Simulation summary

rev-vdW-DF2 run on reaction Ni(dmap)2* → Ni(dmap)* + dmap* on Ni/Si-terminated NiSi(111) precovered with 2.6 N(CH3)2 per nm², 1.54 nm² cell, dmap: 1-dimethylamino-2-propoxide (remark: the layer rearranges into a higher form than its reference, and a lower one may exist) finished: length of the breaking Ni-O bond in the transition state = 2.69 Å, modulus of the imaginary harmonic frequency of the transition structure on a rigid slab = 73 cm^-1, net Bader charge on the adsorbate in the activated complex = -1.74 e, ΔE_ZPE‡ for the forward reaction = -0.01 eV